Within r²SCAN on HSE06 geometries, a complex of nitrogen at the oxygen position and fluorine at an interstitial site in low quartz (SiO2) (charge -1, spin 1/2, about C1 symmetry, nucleus: F with 1 Si at 1.72 Å, part of the defect, 2.22 Å from the atom with the most spin) (remark: in a test radical the isotropic part was over 25% off the all-electron value) is found to have an isotropic ¹⁹F hyperfine coupling constant of 228 MHz and an axial component b of the fluorine-19 hyperfine interaction (A∥ = a_iso + 2b) of 176 MHz.
Within r²SCAN on HSE06 geometries, a vacancy of Si next to interstitial F in 4H-SiC (P63mc) (4H polytype, charge 0, spin 3/2, on the hexagonal site of Si, about Cs symmetry, nucleus: F with 1 C at 1.44 Å, part of the defect, 2.45 Å from the atom with the most spin) (remark: a state with opposed spins is lower; not HSE06's ground state; in a test radical the isotropic part was over 25% off the all-electron value) is found to have an isotropic ¹⁹F hyperfine coupling constant of 381 MHz and an axial component b of the fluorine-19 hyperfine interaction (A∥ = a_iso + 2b) of -19.2 MHz.
A complex of zinc at a substitutional site and fluorine at an interstitial site in Si (charge 0, spin 1/2, about Cs symmetry, nucleus: F with 1 Si at 1.65 Å and 1 Zn at 2.07 Å, part of the defect, 2.89 Å from the atom with the most spin) was studied in HSE06 (remark: in a test radical the isotropic part was over 25% off the all-electron value), where its isotropic ¹⁹F hyperfine coupling constant equals 60.6 MHz and its axial component b of the fluorine-19 hyperfine interaction (A∥ = a_iso + 2b) equals 13.7 MHz.